Simulation summary

Nb-for-Ru substitution in amorphous Ru$_{50}$Ti$_{50}$, arithmetic mean over sites; RPBE on r²SCAN geometries (remark: not checked against measurements; a learned potential made the glass; only 2 sites gave a value; sites were chosen for an easy hop of the host's atom); migration barrier into a neighboring Ru vacancy: 0.50 eV